DFT results

hexagonal magnesium silicide in #189 | PBEsol | theoretical E_gap: 0.00 eV [experimental value: Mg2Si (antifluorite, Fm-3m): band gap 0.77 eV (0 K)]
rhombohedral PdNi₅Te₆Se₂ in #160 | mBEEF (remark: doubtful: it includes the strain energy of another functional's geometry) | formation enthalpy: -0.29 eV atom⁻¹